Crystal; Space group; Method; Remark; Lattice thermal conductivity anisotropy κ_max/κ_min at room temperature (r2SCAN+U); Lattice thermal conductivity κ_l along the lowest-conductivity direction, calculated with r²SCAN+U at room temperature [W m-1 K-1]; Directionally averaged κ_L at room temperature (BTE, r2SCAN+U) [W m-1 K-1]
triclinic K2Cu3Ge5O14; P-1; Boltzmann equation in r²SCAN+U; without scattering by spins; 2.46; 1.27; 2.26
MoSi2O6; C2/c; Boltzmann equation in r²SCAN+U; without scattering by spins; 1.87; 3.43; 4.73
SnVO(PO4); P-1; Boltzmann equation in r²SCAN+U; without scattering by spins; 1.32; 2.10; 2.51
MoF3; R-3c; Boltzmann equation in r²SCAN+U; without scattering by spins; 1.74; 7.32; 9.14
monoclinic Pr2MnTiO6; P2_1/c; Boltzmann equation in r²SCAN+U; without scattering by spins; 1.35; 3.35; 4.03
MgV5O10; P1; Boltzmann equation in r²SCAN+U; without scattering by spins; 1.69; 2.44; 3.49
Fe(SO4)F; C2/c; Boltzmann equation in r²SCAN+U; without scattering by spins; 2.69; 1.98; 3.87
rhombohedral MnZrO3; R3c; Boltzmann equation in r²SCAN+U; without scattering by spins; 1.1; 6.93; 7.17
Na4Fe(P3O9)2·2H2O; P-1; Boltzmann equation in r²SCAN+U; without scattering by spins; 1.36; 0.87; 1.05
monoclinic SrCu(TeO3)2; C2/c; Boltzmann equation in r²SCAN+U; without scattering by spins; 1.94; 1.65; 2.39
ilmenite NiTiO3; R-3; Boltzmann equation in r²SCAN+U; without scattering by spins; 1.05; 12.01; 12.20
tetragonal Ba2GdCu3O6; P4/mmm; Boltzmann equation in r²SCAN+U; without scattering by spins; 2.51; 2.04; 4.10
Y2CuGe4O12; P-1; Boltzmann equation in r²SCAN+U; without scattering by spins; 1.46; 3.11; 3.85
WMoO4; Cmmm; Boltzmann equation in r²SCAN+U; without scattering by spins; 2.58; 25.72; 39.87
YCrO3; Pnma; Boltzmann equation in r²SCAN+U; without scattering by spins; 1.02; 9.52; 9.60
monoclinic Mn5O8; C2/m; Boltzmann equation in r²SCAN+U; without scattering by spins; 1.72; 9.59; 13.73